DFT results

kesterite CuAgZnSnS4 by DFT (r2SCAN) => frequency of the highest optical mode at Γ in the computed cell 329.9 cm-1, formation energy referenced to the I-4 phases of Cu2ZnSnS4 and Ag2ZnSnS4 11.57 meV per atom
ZrInAl2 [I-4m2] by DFT-PBEsol => mean ρ_0 × λ over crystal directions 16.80 10⁻¹⁶ Ω m², in-plane ρ_0 × λ (⊥ c) 16.39 10⁻¹⁶ Ω m², ρ_0λ along c 17.69 10⁻¹⁶ Ω m², Poisson's ratio ν_H in the Hill approximation 0.201, longitudinal acoustic velocity (polycrystalline average) 5.917 km s⁻¹, polycrystalline shear wave velocity 3.620 km s⁻¹